When LaTa2NbN6 (P21/c) is calculated with r2SCAN, the decomposition energy (negative if stable) is -6 meV atom⁻¹.
When monoclinic AlBiO3 (No. 8) is calculated with r2SCAN+rVV10 (remark: with spin-orbit coupling), the decomposition energy (negative if stable) is 44 meV atom⁻¹.
When trigonal In2SrGe6As2 (No. 164) is calculated with r2SCAN, the decomposition energy (negative if stable) is 31 meV atom⁻¹ and the DOS at the Fermi level is 0.01 per eV per atom.
When monoclinic Ni2Zn2O5 (No. 12) is calculated with r2SCAN+U, the decomposition energy (negative if stable) is 63 meV atom⁻¹ and the DOS at the Fermi level is 0.09 per eV per atom.
When monoclinic HfScYSe5 (No. 12) is calculated with r2SCAN+rVV10, the decomposition energy (negative if stable) is 33 meV atom⁻¹ and the cohesive energy (E_coh) is 5.44 eV/atom.
When MgB2C6 (P21/c) is calculated with r2SCAN, the decomposition energy (negative if stable) is 52 meV atom⁻¹.
When orthorhombic NbCoF6 (No. 65) is calculated with r2SCAN+U, the decomposition energy (negative if stable) is 102 meV atom⁻¹.
When monoclinic AlZr6Ge (No. 8) is calculated with r2SCAN, the decomposition energy (negative if stable) is 39 meV atom⁻¹.
We ran r2SCAN on monoclinic V2Nb3Ge (No. 15) and found that its decomposition energy (negative if stable) is 29 meV atom⁻¹, its cohesive energy (E_coh) is 5.68 eV/atom and its DOS at the Fermi level is 0.88 per eV per atom.
We ran r2SCAN on tetragonal GaZnCo4MoTa (No. 123) and found that its decomposition energy (negative if stable) is 34 meV atom⁻¹ and its DOS at the Fermi level is 0.20 per eV per atom.
When TmFePd6 (P4/mmm) is calculated with r2SCAN, the decomposition energy (negative if stable) is 30 meV atom⁻¹ and the DOS at the Fermi level is 0.48 per eV per atom.
When tetragonal GaMn2ThSi (No. 107) is calculated with r2SCAN, the decomposition energy (negative if stable) is 22 meV atom⁻¹ and the DOS at the Fermi level is 0.51 per eV per atom.
We ran r2SCAN+U on orthorhombic VMnMg2O4 (No. 51) and found that its decomposition energy (negative if stable) is 46 meV atom⁻¹.
We ran r2SCAN on monoclinic TaY2O5 (No. 12) and found that its decomposition energy (negative if stable) is 81 meV atom⁻¹ and its cohesive energy (E_coh) is 7.32 eV/atom.
We ran r2SCAN on triclinic NbAu2BaS4 (No. 1) and found that its decomposition energy (negative if stable) is 48 meV atom⁻¹ and its DOS at the Fermi level is 0.11 per eV per atom.
When monoclinic Au3CuNbAs3 (No. 8) is calculated with r2SCAN+rVV10, the decomposition energy (negative if stable) is 44 meV atom⁻¹.
We ran r2SCAN on cubic AlBa2AtO6 (No. 225) (remark: with spin-orbit coupling) and found that its decomposition energy (negative if stable) is 31 meV atom⁻¹.
When hexagonal Be3Zr3Si2B (No. 189) is calculated with r2SCAN, the decomposition energy (negative if stable) is 16 meV atom⁻¹ and the DOS at the Fermi level is 0.23 per eV per atom.
We ran r2SCAN on monoclinic CuRh2Mo (No. 10) and found that its decomposition energy (negative if stable) is 31 meV atom⁻¹ and its cohesive energy (E_coh) is 5.26 eV/atom.
We ran r2SCAN+U on monoclinic HfNiCuO4 (No. 7) and found that its decomposition energy (negative if stable) is 63 meV atom⁻¹.
We ran r2SCAN on SrBiNbO5 (P21/c) and found that its decomposition energy (negative if stable) is 8 meV atom⁻¹.
We ran r2SCAN+U on BaLaFeMoO6 (Amm2) and found that its decomposition energy (negative if stable) is 44 meV atom⁻¹.
When trigonal Mo2Zn3N4 (No. 156) is calculated with r2SCAN, the decomposition energy (negative if stable) is 16 meV atom⁻¹.
When trigonal Pt2Co3O7 (No. 143) is calculated with r2SCAN, the decomposition energy (negative if stable) is 87 meV atom⁻¹, the cohesive energy (E_coh) is 4.77 eV/atom and the DOS at the Fermi level is 0.23 per eV per atom.
We ran r2SCAN+rVV10 on orthorhombic Se2Br (No. 62) and found that its decomposition energy (negative if stable) is 17 meV atom⁻¹.
When CaF2 (Fddd) is calculated with r2SCAN, the decomposition energy (negative if stable) is 314 meV atom⁻¹.
When orthorhombic PdRh2Si3 (No. 62) is calculated with r2SCAN, the decomposition energy (negative if stable) is -4 meV atom⁻¹, the cohesive energy (E_coh) is 5.59 eV/atom and the DOS at the Fermi level is 0.17 per eV per atom.
We ran r2SCAN on tetragonal Al15GaCu4La5 (No. 79) and found that its decomposition energy (negative if stable) is -9 meV atom⁻¹.
We ran r2SCAN on Mo6AgC (Cm) and found that its decomposition energy (negative if stable) is 67 meV atom⁻¹.
We ran r2SCAN+rVV10 on triclinic V2SiSe5 (No. 2) and found that its decomposition energy (negative if stable) is 44 meV atom⁻¹, its cohesive energy (E_coh) is 4.30 eV/atom and its DOS at the Fermi level is 0.21 per eV per atom.
When orthorhombic V8CuO20 (No. 38) is calculated with r2SCAN, the decomposition energy (negative if stable) is 18 meV atom⁻¹ and the DOS at the Fermi level is 0.17 per eV per atom.
We ran r2SCAN+rVV10 on tetragonal TaOsMg2K4O6F6 (No. 139) and found that its decomposition energy (negative if stable) is 17 meV atom⁻¹ and its DOS at the Fermi level is 0.00 per eV per atom.